Calculated properties

Compound	Symmetry	System	Theory	Result
RuAg	Pm-3m	-	vdW-DF2	density of states N(E) averaged over approximately EF ± 0.2 eV 2.041 states/eV per atom; avg. Fermi velocity vF 2.844 10⁵ m/s; energy difference ΔE with respect to the P4/mmm phase 242.1 meV per atom
FeCaSrGeO6	F-43m	-	DFT-r2SCAN	density of states N(E) averaged over approximately EF ± 0.2 eV 0.155 states/eV per atom; degree of spin polarisation around EF 99.20 %; maximum local spin moment 3.440 Bohr magnetons
UV2	Fd-3m	-	PBEsol+SOC	density of states N(E) averaged over approximately EF ± 0.2 eV 1.893 states/eV per atom
Al5AgTi4	P4/mmm	-	sX-LDA	density of states N(E) averaged over approximately EF ± 0.2 eV 0.468 states/eV per atom
Pt8MoV	P4/m	-	DFT-HSE06	density of states N(E) averaged over approximately EF ± 0.2 eV 0.704 states/eV per atom; Hill-averaged shear modulus GH 103.4 GPa; polycrystalline Young's modulus (Hill) 276.7 GPa; elastic constant C11 408.4 GPa; elastic constant C12 198.0 GPa; elastic constant C13 239.9 GPa
Al3Te2Se2	C2/m	+1.5% (100) biaxial strain	WC	density of states N(E) averaged over approximately EF ± 0.2 eV 0.224 states/eV per atom; total energy per atom referenced to zero strain 3.635 meV per atom; average in-plane normal stress (+ tensile, − compressive) 1.544 GPa
GaPd2Fe	P4/mmm	-	DFT-HSE06	density of states N(E) averaged over approximately EF ± 0.2 eV 0.269 states/eV per atom; degree of spin polarisation around EF -37.51 %; maximum local spin moment 3.491 Bohr magnetons
Li4SrGe3	P4/mmm	at the lattice parameters of SrMg4Ge3	MS-PBEl	density of states N(E) averaged over approximately EF ± 0.2 eV 0.490 states/eV per atom
Cu2InCd3Mg2	C222	-	DFT-PBEsol	density of states N(E) averaged over approximately EF ± 0.2 eV 0.326 states/eV per atom
Ba2IrRuIn4	Amm2	-	DFT-PBEsol	density of states N(E) averaged over approximately EF ± 0.2 eV 0.618 states/eV per atom
Zr6PdGa	Pm-3	-	TM	density of states N(E) averaged over approximately EF ± 0.2 eV 1.139 states/eV per atom
ordered ScSi1.5Ge0.5	Pm	-	HISS	density of states N(E) averaged over approximately EF ± 0.2 eV 0.291 states/eV per atom